{"formula": "C28H32B2N8O2S4U", "sg": "P-1", "xc": "r2SCAN+rVV10", "⟨q_Bader⟩(N) [e]": -1.39, "⟨q_Bader⟩(H) [e]": 0.03, "⟨q_Bader⟩(U) [e]": 2.68, "⟨q_Bader⟩(B) [e]": 2.09, "⟨q_Bader⟩(C) [e]": 0.21, "⟨q_Bader⟩(O) [e]": -0.94}
{"formula": "Pd5AgP2", "sg": "Immm", "xc": "r2SCAN", "⟨q_Bader⟩(Pd) [e]": -0.04, "⟨q_Bader⟩(Ag) [e]": 0.08, "⟨q_Bader⟩(P) [e]": 0.07}